Computed values

- Co4FeZn5 (P4/mmm): SevenNet-l3i5 (machine-learned potential) (remark: doubtful: it relaxed to a cell whose proportions differ from the given one's by over 8%) B_0 144 GPa
- BeHg4Se5 (I-4): DFT-PBEsol B_0 55 GPa
- Cs2I6Mn (Fm-3m): DFT-PBEsol B_0 12 GPa
- FeSi-type SbZr: DFT-HSE06 B_0 116 GPa
- PtBiSe (Pmn21): DFT-PBEsol B_0 105 GPa
- MgS2V (C2/m): DFT-r2SCAN B_0 88 GPa
- cubic potassium hexafluorogermanate: DFT-PBEsol B_0 20 GPa
- CrNSc3 (Pm-3m): DFT-PBEsol (remark: not the ground state) B_0 99 GPa
- Li2CdSiSe3Te (Cm), at 0.5 GPa: DFT-PBEsol B_0 38 GPa
- Hg3Ni6TaV2 (Cmmm): PET-OMat-S (machine-learned potential) B_0 144 GPa
- aluminum niobate (P21212): SevenNet-l3i5 (machine-learned potential) B_0 195 GPa
- CrFeMn2 (Fm-3m): PET-OMat-S (machine-learned potential) (remark: doubtful: the cell is unstable against strain in DFT) B_0 132 GPa
- Rh7Zn (Fm-3m): GFN1-xTB (tight binding) B_0 172 GPa
- Ag3IrRu4 (P3m1): PET-OMat-S (machine-learned potential) B_0 178 GPa
- F6TlU (R-3): optPBE-vdW B_0 19 GPa
- PdPt6Ti (C2/m): PET-OMAD-S (machine-learned potential) B_0 246 GPa
- Cd3SbBr3 (Pm): MACE-MPA-0 (machine-learned potential) B_0 13 GPa
- FePt9V2 (P4/mmm): DFT-PBEsol B_0 268 GPa
- HgMg2Te4Zn (P3m1): SevenNet-0 (machine-learned potential) B_0 36 GPa
- NbO10PTa2 (Cm): PET-OMat-S (machine-learned potential) B_0 129 GPa
- AuNb (P4/mmm): DFT-PBEsol B_0 199 GPa
- CrMnNb2 (Fm-3m): DFT-r2SCAN B_0 223 GPa
- C4HfPZr7 (R3m): DFT-PBEsol B_0 140 GPa
- STe2Zn3 (P1): PET-OMat-S (machine-learned potential) B_0 51 GPa
- CS2TaV (P3m1): HSE06+D3(BJ) B_0 100 GPa
- AsSc6Sn2 (P-62m): PET-MAD-S 1.6 (machine-learned potential) B_0 72 GPa
- AsLa4Te2Ti (P2/m): MACE-MPA-0 (machine-learned potential) B_0 44 GPa
- In2GaAlO6 (Cm): DFT-PBEsol B_0 125 GPa
- AgI6In2Y (R3): SevenNet-l3i5 (machine-learned potential) B_0 6 GPa
- SrPtZn4 (P-6m2): SevenNet-l3i5 (machine-learned potential) B_0 68 GPa
- CuAl3P2Se2 (P-4m2): DFT-r2SCAN B_0 81 GPa
- Sr2CaPBi (P4/mmm): PET-OMAD-S (machine-learned potential) B_0 35 GPa